4H-silicon carbide (No. 186), substitutional P impurity at the C site complexed with a substitutional Cl impurity at the C site, 4H, q = 0, C site with 4 Si at 1.88–1.90 Å and C site with 4 Si at 1.89 Å by r2SCAN (remark: such values missed their lab check; the frozen core may make Si's shifts 10 to 20% too large) -> initial-state Si 2p binding-energy shift from the perfect crystal (one atom 1.8 Å from the defect's centre) -0.77 eV, initial-state Si 2p binding-energy shift from the perfect crystal (one atom 2.6 Å from the defect's centre, the lower in value of 2 sorts there) -0.51 eV, initial-state Si 2p binding-energy shift from the perfect crystal (mean over 2 atoms 2.6 Å from the defect's centre, the higher in value of 2 sorts there) 0.07 eV, initial-state Si 2p binding-energy shift from the perfect crystal (mean over 2 atoms 3.3 Å from the defect's centre) 0.96 eV, initial-state Si 2p binding-energy shift from the perfect crystal (one atom 3.5 Å from the defect's centre) 0.03 eV
silicon, substitutional Te impurity complexed with a substitutional Ge impurity, charge state 0 by r2SCAN (remark: such values missed their lab check; one k-point can split like atoms by about 0.3 eV; the frozen core may make Si's shifts 10 to 20% too large) -> initial-state Si 2p binding-energy shift from the perfect crystal (one atom 2.9 Å from the defect's centre) 0.20 eV, initial-state Si 2p binding-energy shift from the perfect crystal (mean over 2 atoms 3.0 Å from the defect's centre) 0.19 eV, initial-state Si 2p binding-energy shift from the perfect crystal (one atom 3.3 Å from the defect's centre) 0.65 eV, initial-state Si 2p binding-energy shift from the perfect crystal (mean over 2 atoms 3.4 Å from the defect's centre) 0.49 eV, initial-state Si 2p binding-energy shift from the perfect crystal (mean over 3 atoms 4.0 Å from the defect's centre) 0.09 eV, initial-state Si 2p binding-energy shift from the perfect crystal (mean over 4 atoms 4.1 Å from the defect's centre) 0.16 eV
zinc blende SiGe, substitutional Cu impurity at the Si site, ordered alloy, q = -1 by r2SCAN (remark: such values missed their lab check; the ground state's spin is unsure; one k-point can split like atoms by about 0.3 eV; the frozen core may make Si's shifts 10 to 20% too large) -> initial-state Si 2p binding-energy shift from the perfect crystal (mean over 2 atoms 3.8 Å from the defect's centre) -0.24 eV, initial-state Si 2p binding-energy shift from the perfect crystal (one atom 3.9 Å from the defect's centre, the 3rd highest in value of 3 sorts there) -0.44 eV, initial-state Si 2p binding-energy shift from the perfect crystal (mean over 4 atoms 3.9 Å from the defect's centre, the 2nd highest in value of 3 sorts there) -0.37 eV, initial-state Si 2p binding-energy shift from the perfect crystal (mean over 2 atoms 3.9 Å from the defect's centre, the highest in value of 3 sorts there) -0.22 eV, initial-state Si 2p binding-energy shift from the perfect crystal (mean over 2 atoms 4.0 Å from the defect's centre) -0.43 eV